- Ca3(BO3)P (P63/mmc): r²SCAN mean electron effective mass 0.97 electron masses
- HfZrZn$_2$In (Amm2, orthorhombic): r²SCAN mean Bader basin volume (Hf) 17.1 Å³, mean Bader basin volume (Zr) 16.8 Å³, mean Bader basin volume (Zn) 17.3 Å³, mean Bader basin volume (In) 24.6 Å³
- ZrCrIn$_5$ (P4/mmm, tetragonal): r²SCAN states at the Fermi level per eV per atom of its element (Zr 4d) 0.76, states at the Fermi level per eV per atom of its element (Cr 3d) 0.51, states at the Fermi level per eV per atom of its element (In 5s) 0.055, states at the Fermi level per eV per atom of its element (In 5p) 0.21
- Ca3Cu2Si4 (C2/m): r²SCAN mean Bader charge (Ca) 1.41 e, mean Bader charge (Cu) -0.66 e, mean Bader charge (Si) -0.73 e